Calculated properties

formula & symmetry & theory & result & experiment \\
\hline
Zr2Be17 & R-3m & r²SCAN+rVV10 & volumetric mass density 3.13 g/cc; signed distance to the hull of all other phases (positive above) -26 meV/atom; cohesive energy E$_{c}$ 4.36 eV per atom; N(E$_{F}$) 0.16 per eV per atom & density 3.081 g/cm³ (X-ray density) \\
ordered Mg$_{0.2}$Zn$_{0.8}$O & P3m1, #156 & r²SCAN+rVV10 & volumetric mass density 5.17 g/cc; signed distance to the hull of all other phases (positive above) 26 meV/atom; cohesive energy E$_{c}$ 4.17 eV per atom & - \\
sulvanite-type Cu$_{3}$VSe$_{4}$ & - & r2SCAN & volumetric mass density 5.33 g/cc; signed distance to the hull of all other phases (positive above) -124 meV/atom; cohesive energy E$_{c}$ 3.89 eV per atom & - \\
Ir3 O8 Ti1 & Immm, #71 & r2SCAN & volumetric mass density 9.81 g/cc; signed distance to the hull of all other phases (positive above) 42 meV/atom; cohesive energy E$_{c}$ 5.57 eV per atom; N(E$_{F}$) 0.36 per eV per atom & - \\
Cr1 Nb4 Si3 & I4/mcm, #140 & r2SCAN & volumetric mass density 6.89 g/cc; signed distance to the hull of all other phases (positive above) 2 meV/atom; cohesive energy E$_{c}$ 6.04 eV per atom; N(E$_{F}$) 0.40 per eV per atom & - \\
BaPtGe & P213 & r²SCAN+rVV10 & volumetric mass density 8.71 g/cc; signed distance to the hull of all other phases (positive above) -177 meV/atom; cohesive energy E$_{c}$ 5.13 eV per atom; N(E$_{F}$) 0.20 per eV per atom & - \\
Bi5 I1 Sr8 & I-4, #82 & r²SCAN+rVV10 & volumetric mass density 5.98 g/cc; signed distance to the hull of all other phases (positive above) -31 meV/atom; cohesive energy E$_{c}$ 3.38 eV per atom & - \\
Bi2 Ni3 Sb1 & Cmcm, #63 & r2SCAN & volumetric mass density 10.68 g/cc; cohesive energy E$_{c}$ 3.55 eV per atom; N(E$_{F}$) 0.62 per eV per atom & - \\